Simulation summary

1. Mg3ZnSTe3 (R3m): DFT-PBEsol theoretical electronic band gap 1.52 eV
2. ordered Mg0.75Zn0.25O (P-43m): DFT-PBEsol ΔH_f -2.35 eV atom⁻¹
3. BaZrSe2 (P63/mmc): SevenNet-l3i5 (machine-learned potential) C44 44.57 GPa, ν (Hill average) 0.267, isotropic aggregate V_P 3.986 km/s, isotropic aggregate V_S 2.248 km/s, Debye characteristic temperature from elastic data 249.2 K
4. AlCu4Rh (P4/mmm): DFT (LDA) average DOS within approximately ±0.2 eV of the Fermi level 0.502 states/eV per atom
5. AcCsSeTe (R3m): HSE06+BSE E_b (lowest direct exciton) 0.392 eV, lowest dipole-allowed exciton energy 2.634 eV, n at 589 nm including e–h interaction 2.679
6. CsI4K2Na (P2/m): DFT-HSE06 wavenumber of the lowest-lying optical phonon at the Brillouin zone centre (negative if imaginary) 19.02 1/cm
7. HgS3Zn2 (R3m): MACE-MPA-0 (machine-learned potential) ΔH_f -0.56 eV atom⁻¹
8. ordered Sn0.75Si0.25O2 (C2): vdW-DF-C09 (remark: doubtful) hole effective mass (harmonic mean over directions) 5.744 m0
9. Al7As5P2 (R3m), lattice fixed to that of Ga7P2As5: HISS theoretical electronic band gap 2.31 eV
10. CdCu2SSnTe3 (Cm): MACE-MPA-0 (machine-learned potential) wavenumber of the lowest-lying optical phonon at the Brillouin zone centre (negative if imaginary) 45.59 1/cm
11. InLu3S (Pm-3m): DFT-r2SCAN average DOS within approximately ±0.2 eV of the Fermi level 0.439 states/eV per atom, direction-averaged Drude plasma frequency 3.331 eV, ρ_0λ averaged over transport directions 22.75 10⁻¹⁶ Ω m²
12. boron nitride (Fmm2), +6.75% shear, axes [001] and [100]: r2SCAN+rVV10 strain energy E_s 45.84 meV atom⁻¹, tangential stress 24.40 GPa